Calculated properties

Task: estimate the r2SCAN ΔSCF on r2SCAN+rVV10 geometries result for an F atom (bonded to C; F-C 1.35 Å; one of 3 alike) of intact adsorbed hexafluoroacetylacetone (enol) on bare C54-TiSi2(001) (coverage 0.64 per nm²) (remark: not checked against measurements; the thin slab distorts; the surface is metastable, as it has a lower form).
Answer: core-level F 1s binding-energy shift (relative to F bonded to C in gaseous Hhfac, 1.32 Å from its heavy neighbour, after adding the adsorbate-free surface's work function) -2.50 eV, initial-state part of the F 1s shift (relative to F bonded to C in gaseous Hhfac, 1.32 Å from its heavy neighbour, after adding the adsorbate-free surface's work function) -0.66 eV and final-state (screening) part of the F 1s shift (relative to F bonded to C in gaseous Hhfac, 1.32 Å from its heavy neighbour, after adding the adsorbate-free surface's work function) -1.84 eV

Task: estimate the r2SCAN ΔSCF on r2SCAN+rVV10 geometries result for an F atom (bonded to Mo; one of 2 alike) of intact adsorbed MoF6 on clean Mo(110) (adsorbed at a surface density of 0.89 × 10¹⁴ per cm²) (remark: not checked against measurements; at best metastable, as a reacted form is lower; a charge-transfer final state, so the main line may lie higher).
Answer: F 1s XPS chemical shift referenced to F bonded to Mo in the free MoF6 molecule after addition of the adsorbate-free surface's work function -4.63 eV and final-state contribution to the F 1s core-level shift relative to F bonded to Mo in gas-phase MoF6, with the work function of the adsorbate-free surface added -2.36 eV